First-principles data

* rock salt barium monotelluride (Fm-3m), pressure: 2 GPa: DFT-PBEsol lattice constant a 6.827 Å, density 5.531 g/cm³, mean distance to the nearest neighbour 3.413 Å, shortest distance from Ba to its first shell of neighbours 3.413 Å, longest distance from Ba to its first shell of neighbours 3.413 Å, change in volume -5.376 % [experiment: BaTe (Fm-3m) at ambient pressure: density 5.13 g/cm³ (298 K); BaTe (rock-salt, Fm-3m) at ambient pressure: a = 6.99 Å (298 K)]
* CaRhNiGe$_{2}$ (I-4m2): DFT-r2SCAN density 6.739 g/cm³, mean distance to the nearest neighbour 2.555 Å, lattice constant a 4.052 Å, lattice constant c 10.41 Å, mean distance from the Ge site to its 5 nearest neighbours 2.447 Å
* Ca$_{4}$YScS$_{6}$ (C2/m), constrained to the Ca$_{4}$YScSe$_{6}$ lattice: DFT-r2SCAN (remark: without LO-TO splitting) top optical phonon 247 cm⁻¹
* Ta$_{4}$Cr$_{3}$ (P6/mmm), +3.6% strain along [0001], no Poisson relaxation: PET-OMat-S (machine-learned potential) lowest optical phonon at the zone centre (negative if imaginary) 81.70 cm⁻¹
* Cu2InAlS4 (I-42m): PET-OMAD-S (machine-learned potential) energy of formation -0.67 eV per atom
* BaTiAs2 (P63/mmc), +3.6% biaxial strain in the (0001) plane: SevenNet-0 (machine-learned potential) volume 26.7 Å³ per atom
* HgZnSe2 (I-42d), at 4.5 GPa: GAM volume 26.0 Å³ per atom
* Ca$_{2}$In$_{2}$S$_{5}$ (P-3m1), biaxial ε$_{∥}$ = -0.8%, (0001) plane: Hartree-Fock calculated band gap 8.22 eV
* YAuP2 (I-4m2): DFT (LDA) density of states within about 0.2 eV of the Fermi level 0.342 states/eV per atom, mean Fermi velocity 4.620 10⁵ m/s
* Na$_{3}$TaSe$_{4}$ (I-42m): DFT-PBEsol volume 31.8 Å³ per atom
* RuCo2Ga (Fm-3m): DFT-PBEsol bulk modulus 220 GPa
* Sc$_{2}$Ga$_{2}$AlN$_{5}$ (R3m): r²SCAN+rVV10 (remark: doubtful: it includes the strain energy of another functional's geometry) energy of formation -1.28 eV per atom
* Al$_{5}$PSb$_{4}$ (Imm2): MS-PBEl calculated band gap 1.08 eV
* LaOs2Al2B (P4/mmm): DFT-r2SCAN bulk modulus 157 GPa
* CuScSe$_{2}$ (P3m1): r²SCAN+SOC calculated smallest direct gap 1.676 eV
* V2AlO (P63/mmc): mBEEF calculated band gap 0.00 eV
* TiCoSi (P4/nmm), pressure: 10 GPa: DFT-r2SCAN lattice constant a 3.540 Å, lattice constant c 5.985 Å, density 5.973 g/cm³, mean distance to the nearest neighbour 2.363 Å, shortest distance from Si to its first shell of neighbours 2.261 Å, longest distance from Si to its first shell of neighbours 2.261 Å
* Cd7Sn (Fm-3m), on the lattice of Ag7Sn: rVV10 density of states within about 0.2 eV of the Fermi level 0.318 states/eV per atom
* WTi$_{2}$VC$_{4}$ (Pmm2): SevenNet-l3i5 (machine-learned potential) bulk modulus 251 GPa
* Zr$_{2}$InN (R-3m): MS0 volume 17.4 Å³ per atom
* AcHgO$_{6}$I (P312), biaxial ε$_{∥}$ = -1.5%, (0001) plane: SCAN+rVV10 volume 15.3 Å³ per atom
* V$_{2}$Ir$_{3}$Si (P4/mmm): LDA (VWN) density of states within about 0.2 eV of the Fermi level 0.676 states/eV per atom
* GeSe2O6 (P21/c), -1% biaxial strain in the (100) plane: DFT-r2SCAN lattice constant a 5.070 Å, lattice constant b 6.810 Å, lattice constant c 8.742 Å, density 4.325 g/cm³, mean distance to the nearest neighbour 1.734 Å, shortest distance from O to its first shell of neighbours 1.709 Å [experiment: unstrained GeSe2O6 (α, monoclinic, P21/c): density 4.336 g/cm³ (single crystal, X-ray density from lattice parameters)]
* Sc$_{3}$SnO (Pm-3m): WC density of states within about 0.2 eV of the Fermi level 0.990 states/eV per atom
* Si$_{4}$Ge$_{3}$Sn (Cm), (001) biaxial strain, ε$_{∥}$ = -3%, ε$_{⊥}$ = 0: DFT-r2SCAN calculated band gap 0.00 eV
* ZrZnSn$_{2}$ (P4/mmm), pressure: 1.5 GPa: DFT-PBEsol calculated band gap 0.00 eV
* Nb$_{2}$TaTiSi$_{2}$ (Immm): DFT-PBEsol density of states within about 0.4 eV of the Fermi level 0.573 states/eV per atom, highest zone-centre vibration of the computed cell 412.0 cm⁻¹
* Ga$_{2}$SeTe$_{2}$ (Imm2), (001) biaxial strain, ε$_{∥}$ = +3%, ε$_{⊥}$ = 0: DFT-PBEsol (remark: doubtful) static permittivity 13.4
* Sr2Pt2GaGe (P4mm): DFT-PBEsol bulk modulus 45 GPa
* Hf2SiN (P63/mmc): HSE12s calculated band gap 0.00 eV
* Y$_{3}$PtNi$_{2}$ (P4/mmm): DFT-HSE06 density of states within about 0.2 eV of the Fermi level 0.512 states/eV per atom, shear modulus (Hill average) 39.43 GPa, Young's modulus (Hill average) 103.8 GPa, elastic constant C11 164.4 GPa, elastic constant C12 57.65 GPa, elastic constant C13 59.46 GPa
* NiPdCu$_{8}$In$_{2}$ (Immm): DFT-HSE06 calculated band gap 0.00 eV